Simulation summary

hydrolysis in liquid water of the Si–C linkage of a Si(OSiH<sub>3</sub>)<sub>3</sub>-CH<sub>3</sub> cluster representing a low-dielectric-constant organosilicate, alt. to lowest path found, associative mechanism, pure H₂O, 3 additional explicit H₂O by ωB97M-V/SMD//B3LYP-D4 (remark: this method missed its lab check) => free energy of activation ΔG<sub>act</sub> (25 °C, max. rise from reactants or any prior minimum) 210.8 kJ mol⁻¹
anatase (TiO<sub>2</sub>), H at an interstitial site by HSE06 hybrid DFT => shortest H–O bond length, q = +1 0.97 angstrom
Ru segregant at the Ta-terminated Cu(111)/WC-type TaN(0001) coincidence interface, one solute atom per 0.66 nm², with TaN strained -0.6% and -0.6% to fit a 4:3 surface-cell match at 30° rotation by r2SCAN meta-GGA (remark: not checked against measurements; an idealized interface, with no sites tried inside the TaN; the host has moments that may be an artifact; the conductor would break within itself first) => surface segregation energy E<sub>seg</sub>^surf relative to substitution in bulk Cu, solute on the TaN fracture surface (negative if bound) -1.44 eV
alpha-quartz SiO<sub>2</sub> in P3<sub>2</sub>21, Cu at an interstitial site, overall spin moment 0 μB when the defect charge is +1, 1 μB when it is 0 by HISS (remark: one charge is never the lowest (negative U); such values missed their lab check) => vertical photoionization energy for electron emission from charge state 0 4.68 eV, vertical transition energy for radiative hole capture, initial charge state 0 4.30 eV
monoclinic HfO<sub>2</sub> in P2<sub>1</sub>/c, Hf-site Cr, overall spin moment 2 μB when the defect charge is +2, 1 μB when it is +1 by HISS (remark: the same atoms are lower as another defect) => mass-weighted lattice relaxation ΔQ between the +2 and +1 charge states 3.84 amu^½ Å, largest shift in atomic position between the relaxed +2 and +1 charge states 0.27 angstrom
solution-phase reaction SiF(SiH<sub>3</sub>)<sub>3</sub> + H<sub>2</sub>O<sub>2</sub> → HF + Si(OOH)(SiH<sub>3</sub>)<sub>3</sub> (solvent: water), 1 M in pure H2O, no dissociation, no explicit solvent waters by ωB97M-V/SMD//B3LYP-D4 (remark: checked against only a few measurements; the continuum hydrates HF too weakly) => reaction free energy at 25 °C 45.1 kJ mol⁻¹, electronic reaction energy 41.7 kJ mol⁻¹
amorphous InGaZnO4, O atom (bonded to 1 In and 2 Ga; 3.45 Å from the defect) at an O vacancy (charge 0; the missing O was bonded to 3 In and 1 Zn; nearest metals Zn at 1.6 Å, In at 2.0 Å, In at 2.3 Å, In at 2.5 Å and Zn at 3.0 Å) by LAK on r2SCAN geometries (remark: such values missed their lab check; a learned potential made the glass) => ¹⁷O quadrupole coupling constant (C_Q) 4.16 MHz
Mo solute at the (11-24)[1-100] symmetrical tilt grain boundary in hcp Ru, solute replacing Ru at 1.8 Å from the GB plane, coverage of 1 atom per 0.65 nm² by r2SCAN meta-GGA (remark: this method missed its lab check) => E<sub>seg</sub> relative to a substitutional site in bulk Ru (negative if bound) -0.16 eV